Calculated properties

Ge(110) with a single hydrogen atom chemisorbed on each first-layer germanium atom, etch step (*Ge)(*GeH)GeF2 + HF(g) + HF(g) → (*GeH)GeF3 + *GeH + HF(g) (HF breaking the Ge-Ge back bond, with a second HF as the proton's relay; once the site has reacted with 1 HF), 1.36 nm² cell by HSE06-D3(BJ)//r2SCAN+rVV10 with a ωB97M-V cluster correction (remark: not checked against measurements) -> combined adsorption energy E_ads of both molecules in the pre-reaction complex (negative if favourable) -0.74 eV, energy of the separated products relative to the separated reactants -0.58 eV, energy change on forming the adsorbed products from the separated reactants -0.89 eV, energy required to desorb the volatile reaction product 0.31 eV
non-crystalline SrTiO3, reaction Sr-O + H2 → Sr-H + H-O of one molecule with one Sr-O bond, at one 2.59 Å bond picked as typical, with the attacked Sr bonded to 7 O, and the leaving O to 1 Ti and 3 Sr at angles of 89°, 97° and 110° to the bond by r2SCAN+rVV10 (remark: a learned potential made the glass; other bonds change too; reducing the cations instead may be far more favourable; the attacked bond doesn't fully break) -> zero-point energy (ZPE) contribution to the transition state energy, referenced to the isolated molecule and the empty glass 0.09 eV, zero-point vibrational energy correction to the reaction energy (isolated molecule and bare glass as reactants) 0.22 eV
bare Mo(110) surface, band of the C-H stretch of CH3 bonded to Al and Mo (the lower in wavenumber of 2 such; one mode per cell) at the reacting site after the step AlMe3 → AlMe2* + Me*, 1.1 nm² cell by PBEsol (remark: not checked against measurements; the product may have lower forms) -> IR intensity per cell with the field normal to the surface 0.9 km/mol
alpha-Ga2O3, F interstitial, charge -1 by r2SCAN + T-matrix (remark: not checked against measurements; the defect's scattering is probably a little low; a charged defect's resonance can depend on the cell's size) -> lowest resonance frequency of phonon scattering from scattering phase shifts, sharp and broad resonances alike 4.1 THz
hexagonal wurtzite CdSe (P6₃mc) containing 2.4×10²⁰ Cl per cm³ on Se sites, 1.39% of them, periodic array of neutral dopants, at the undoped r2SCAN+rVV10 lattice by r2SCAN (remark: the same calculation in HSE06 missed its lab check) -> Δm*_opt/m*_opt due to SOC (rigid-band undoped host, same electron count) 0.0 %
polar orthorhombic (Pca21) HfO2 with Ti on 12.5% of the cation sites, (001) film at 0% biaxial strain, one quasi-random Hf28Ti4O64 cell, uniform polarization reversal with oxygen crossing the cation planes, through Pbcm by PBEsol (remark: the same calculation in r2SCAN+rVV10 missed its lab check; real films switch at far lower fields) -> theoretical intrinsic coercivity from the steepest slope of the polarization-reversal path, forward 16.0 MV/cm, theoretical intrinsic coercivity from the steepest slope of the polarization-reversal path, backward 15.9 MV/cm
monoclinic HfO2 (P21/c), Ti on Hf's site next to interstitial H, net spin 1 μB at charge -2 and 2 μB at charge -3 by r2SCAN (remark: the pair isn't bound at some charges; one charge would lose its carrier to a band; the host also self-traps holes; such energies were too low in their lab check) -> E_em^vert (h⁺ capture, initial q = -3) 3.82 eV
amorphous Ga-Zn oxide (Ga:Zn = 2:1), O atom (bonded to 3 Ga and 1 Zn; to 2 Ga and 1 Zn without the defect; 1.76 Å from the defect) at an O vacancy holding one H (charge -1; as H on metal; the missing O was bonded to 3 Ga; nearest metals Ga at 1.5 Å, Ga at 2.0 Å, Zn at 2.7 Å, Ga at 2.8 Å and Zn at 3.4 Å) by LAK on r2SCAN geometries (remark: such values missed their lab check; a learned potential made the glass; metals trap two of the electrons) -> ¹⁷O quadrupole coupling C_Q (eQV_zz/h) 2.64 MHz
rutile TiO2, clean (110) surface, ordered monolayer of the carboxylic acid C7HF5O2 (R-COOH → RCOO* + H*, R = pentafluorophenyl, H* on a surface anion), 2.61 molecules per nm², 1 per cell by optB88-vdW on rev-vdW-DF2 geometries (remark: not checked against measurements; sensitive to the slab's thickness) -> SAM formation energy per molecule vs the unfunctionalized surface and gas-phase precursor (negative if exothermic) -2.31 eV
Co(iPr-dad)2 adsorbed on Si-terminated CoSi2(111) precovered with 5.4 Cl per nm², 1.49 nm² cell, iPr-dad: 1,4-diisopropyl-1,4-diazabutadiene by rev-vdW-DF2 -> adsorbate net charge from Bader charge analysis 0.83 e, ΔWF on adsorption -1.32 eV, highest harmonic vibrational frequency of the adsorbate 3106 cm-1
ordered Hf0.5Zr0.5O2 (Pc, no. 7), F substituting for O neighboring La substituting for Zr, polar orthorhombic phase, Hf and Zr in alternate (001) planes, charge -1, spin 1/2, on the O site with 1 Hf and 2 Zr at a mean 2.11 Å, about C1 symmetry, nucleus: Zr with 6 O at 2.11 to 2.42 Å and 1 F at 2.17 Å, with the most spin by r2SCAN on HSE06 geometries (remark: hardly checked against measurements for such a metal; this charge is never the stable one; much of the isotropic part may be the PAW potential's error; the isotropic part is numerically unsure by about 3 MHz; the orbital term is left out, and may be large; the isotropic part lacks core polarization; in a test radical the isotropic part was over 25% off the all-electron value) -> ⁹¹Zr isotropic hyperfine coupling constant 72.2 MHz
cubic IrAl (Pm-3m, no. 221), Cr substituting for Ir by r2SCAN -> q_Bader(Cr) -0.62 e, Cr site moment, m(Cr) 0.97 Bohr magnetons, V_rel -1.7 Å³, minimum Cr-Al distance 2.53 Å, minimum Cr-Ir distance 3.00 Å
Si(100)-(2×1):F with one F per dimer Si atom, recoil ejection of Si from the surface, kick along the outward normal to the Si atom, which has 4 Si-Si bonds to the surface and lies 2.71 Å below the highest atom, 1.18 nm² cell at 0 K by r2SCAN+rVV10 on r2SCAN geometries (remark: the same calculation in r2SCAN missed its lab check on differences between elements' cohesive energies) -> ΔE for removal of neutral Si to infinity (all atoms frozen) 9.13 eV
AlN, Ti substituting for Al, charge -1, 2 unpaired electrons by r2SCAN -> on-site force constant of Ti along the softest direction 6.9 eV/Å², Ti self-force constant in the principal direction of intermediate stiffness 20.4 eV/Å², on-site spring constant k_max of titanium in the direction of greatest stiffness 20.4 eV/Å²
IrCp(CO)2 adsorbed on Ir(211) precovered with 7.7 O per nm², 1.82 nm² cell by rev-vdW-DF2 (remark: an adsorbed state may be short-lived) -> shortest bond between an Ir atom of the adsorbate and an Ir atom of the surface 2.72 Å, closest C(ads)–Ir(surf) contact 1.99 Å, maximum Ir–C bond distance in the adsorbate 2.17 Å, longest C–C bond in the adsorbed species 1.49 Å, maximum C–O bond distance in the adsorbate 1.18 Å
clean germanium-terminated silicon (001) surface, 2×1, neutral S atom on Si's site, 2.36 nm² cell by r2SCAN+rVV10 -> average bond length between S in the second atomic layer and its host neighbors 2.43 Å, average length of the S–host bonds in the third atomic layer, in the trough between dimer rows 2.47 Å, ⟨d(S–host)⟩, layer 3, under a dimer row 2.38 Å, mean bond length of S to its host neighbors in the fourth layer, inter-row site 2.46 Å, mean S–host bond length in the ninth atomic layer 2.45 Å
gas-phase conversion of SiH3N(CH3)2 to SiH3SCH3 via protonolysis by CH3SH with release of HN(CH3)2 by PW6B95-D3(BJ)//ωB97X-D3(BJ) (remark: the same calculation in ωB97M-V missed its lab check on activation energies; part of the path wasn't followed, so the barrier may be higher) -> ΔH‡(298 K) relative to separated reactants on the singlet surface 63.6 kJ mol⁻¹
amorphous multicomponent oxide with In, Ga and Zn cations in a mole ratio of 4:1:1, Ga atom (bonded to 5 O; 3.70 Å from the defect) at interstitial H (charge -1; as a hydroxyl; nearest metals In at 2.5 Å, In at 2.5 Å, Zn at 2.5 Å, In at 2.8 Å and In at 3.0 Å) by r2SCAN (remark: such values missed their lab check; a learned potential made the glass; metals trap two of the electrons, and in HSE06 such forms are almost never as stable as charge +1; includes a lasting rearrangement of the glass; the sign means little, as η is near 1) -> ⁷¹Ga quadrupolar coupling constant C_Q -17.5 MHz, asymmetry parameter of the nuclear quadrupole interaction 0.99
MgO, B substituting for Mg neighboring a missing O atom, charge +1, Cs symmetry by RPBE at r2SCAN's lattice -> average distance between the defect B atom and 2 neighboring O atoms 1.436 Å
4H-SiC (space group P6₃mc) in which Pb replaces 2.78% of the C atoms (1.3×10²¹ cm⁻³), periodic array of neutral dopants, site beside 4 Si (hexagonal), at the undoped r2SCAN lattice, site symmetry 3m, no spin-orbit coupling by HSE06 on r2SCAN geometries (remark: not checked against measurements; another form is close in energy, and other methods may prefer it) -> calculated mean energy of the third-lowest impurity band in the gap (above the valence band edge) 1.62 eV, calculated bottom of the third-lowest impurity band in the gap (above the valence band edge) 1.23 eV, calculated top of the third-lowest impurity band in the gap (above the valence band edge) 1.85 eV, filling of the third-lowest impurity band in the gap 100 %, share on Pb of the third-lowest impurity band in the gap 32 %, share on Pb's neighbors of the third-lowest impurity band in the gap 22 %
Hf0.5Zr0.5O2, polar orthorhombic Pca21 structure, O sublattice 1.56% vacant with no charge compensation, (001) film at +2% biaxial strain, one quasi-random Hf16Zr16O63 cell, uniform polarization reversal with the polar and spacer layers swapping roles by LDA (remark: the same calculation in r2SCAN+rVV10 missed its lab check; real films switch at far lower fields) -> theoretical intrinsic coercivity from the steepest slope of the polarization-reversal path, forward 31.4 MV/cm, theoretical intrinsic coercivity from the steepest slope of the polarization-reversal path, backward 30.0 MV/cm
rearranged form of amorphous Al2O3 with F, then modified (O replaced by 2 F: 5.4 per nm²), recoil ejection of AlF from the surface, kick along the outward normal to the group AlF as a whole with ligands that it shared with its neighbours, which has 1 Al-O, 3 Al-F and 1 F-Al bonds to the surface and whose Al lies 2.14 Å below the highest atom, 1.11 nm² cell at 0 K, one trajectory after a recoil of 13.33 eV, the departing fragment being the kicked atoms with any ligands that hung on them, less any that have broken away by r2SCAN molecular dynamics (remark: a learned potential made the glass) -> rise of the departing fragment at 7.3 fs 0.53 Å, rise of the departing fragment at 14.97 fs 1.02 Å, rise of the departing fragment at 24.33 fs 1.54 Å, rise of the departing fragment at 35.51 fs 2.04 Å, rise of the departing fragment at 50.03 fs 2.51 Å, rise of the departing fragment at 70.38 fs 3.03 Å
gaseous Mo(SiCl2I)I3 by ωB97M-V//ωB97X-D3(BJ) -> 2S + 1 of the lowest-energy spin state 3
clean (110)-oriented GaAs surface, N atom (bonded to 2 C and Zr; one of 2 alike) of intact adsorbed Zr(NMe2)4, coverage 0.74 per nm² by r2SCAN ΔSCF on r2SCAN+rVV10 geometries (remark: not checked against measurements) -> core-level shift (CLS) of N 1s relative to N with 2 C and one Zr as bonded neighbours in the isolated Zr(NMe2)4 molecule 0.35 eV, initial-state term of the N 1s BE shift against N bonded to 2 C and Zr in tetrakis(dimethylamido)zirconium(IV) vapour 1.71 eV, final-state effect in the N 1s core-level binding energy shift with respect to N coordinated to 2 C and Zr in gas-phase TDMAZ -1.36 eV
Rh(PF3) adsorbed on Al/Rh-terminated RhAl(110) precovered with 11.9 Al per nm², 1.01 nm² cell by RPBE//rev-vdW-DF2 (remark: the same calculation in rev-vdW-DF2 missed its lab check on clean surfaces) -> formation energy referenced to solid Rh and gas-phase HF, PH3 and H2 -3.66 eV, change in adsorption energy relative to the clean surface (positive = weaker binding) -2.14 eV
amorphous In-Ga oxide (In:Ga = 2:1), In atom (neighbours O at 2.13, 2.13, 2.16, 2.16, 2.29 and 2.43 Å; nearest metal Ga at 3.02 Å; 3.85 Å from the defect) at an O vacancy (charge +1; the missing O was bonded to 2 In and 1 Ga; nearest metals In at 2.0 Å, Ga at 2.0 Å, In at 2.0 Å, In at 3.5 Å and In at 3.9 Å) by HSE06 on r2SCAN geometries (remark: a learned potential made the glass; the structure isn't a minimum in HSE06; it may ionize in a larger cell; this form is never the stable one in HSE06) -> l = 0 component of the spin population in the atom's PAW augmentation sphere 0.004 electrons, n_p↑ − n_p↓ within the atomic PAW sphere 0.000 electrons, d-orbital spin population in the atom's PAW sphere 0.001 electrons
GaAlAs2 (space group P-4m2) in which C replaces 6.25% of the Al atoms (6.8×10²⁰ cm⁻³), ordered alloy, periodic array of neutral dopants, at the undoped r2SCAN lattice, no spin-orbit coupling by TASK on r2SCAN geometries (remark: not checked against measurements) -> VBM shift upon doping, with host-core alignment 0.017 eV, unfolded weight at the valence band edge E_v 98 %, C character at the top of the valence band 0.6 %, VB edge exchange splitting (minority spin minus majority spin) 0.022 eV, conduction-band shift ΔE_c relative to the undoped crystal, aligned at the host cores -0.065 eV, retained spectral weight at the conduction band minimum (CBM) 91 %
HfO2 in the orthorhombic Pbcn structure with 6.25% La and 6.25% Nb substitution on the cation sublattice, clamped to the polar phase's (001) plane at -2% biaxial strain, in its own lowest orientation, one quasi-random Hf28La2Nb2O64 cell by r2SCAN+rVV10 -> crystal volume per cation-sublattice site 36.02 Å³, mean in-plane stress (tensile positive) -1.8 GPa
cubic diamond (C), S-vacancy complex, in its lowest form at each charge by r2SCAN -> ΔV_rel (q = -2, E_F = E_V) 4.7 Å³, relaxation volume of the defect with charge -2, electron chemical potential at the CBM 3.1 Å³, dE_f/dε_∥ ((001) biaxial strain, tension positive, charge state -2, E_F = E_VBM) -236 meV/%, strain sensitivity of the defect formation energy under [110] uniaxial tensile stress, signed minimum over orientations (q = -2, Fermi level at VBM) -205 meV/%, max. dE_f/dε over orientations (uniaxial stress ∥ [110], tensile ε > 0, q = -2, E_F = E_VBM) -28 meV/%
α-cristobalite SiO2(101) with a single-silanol density of 4.9 nm⁻², band of the bend of OH bonded to Si (mixed with the Si-O stretch of OH bonded to Si; 2 modes per cell) at the reacting site after the step O-HfI3* + H2O → O-HfI2(OH)* + HI (earlier: HfI4 binds at O-H and loses I as HI), 1.6 nm² cell by r2SCAN+rVV10 (remark: such values missed their lab check in r2SCAN+rVV10; the product may have lower forms) -> harmonic vibrational frequency of the band's lowest mode 865 cm-1, harmonic vibrational frequency of the band's highest mode 882 cm-1, harmonic vibrational wavenumber for light polarised along the surface normal 875 cm-1, harmonic frequency ω as probed by a surface-parallel IR field 882 cm-1
an N vacancy near the interface of SiO2 on GaN(1-100), 1.7 Å into the GaN from interface 1, at a site bonded to 4 Ga by HSE06 (remark: one site in one model) -> net magnetic moment (spin only) in charge state +3 0.00 Bohr magnetons, shortest Ga–Ga internuclear distance across the vacancy with defect charge q = +3 3.73 Å
amorphous multicomponent oxide with In, Ga and Zn cations in a mole ratio of 2:1:2, O atom (bonded to 1 In and 2 Zn; 3.53 Å from the defect) at an O vacancy holding one H (charge -1; as H on metal; the missing O was bonded to 1 In, 1 Ga and 1 Zn; nearest metals Ga at 1.5 Å, Zn at 1.9 Å, In at 2.0 Å, Zn at 3.4 Å and Zn at 3.7 Å) by r2SCAN (remark: such values missed their lab check; a learned potential made the glass; it may ionize in a larger cell; metals trap two of the electrons, and in HSE06 such forms are almost never as stable as charge +1) -> ¹⁷O quadrupole coupling C_Q (eQV_zz/h) 4.71 MHz, asymmetry parameter of the nuclear quadrupole interaction 0.37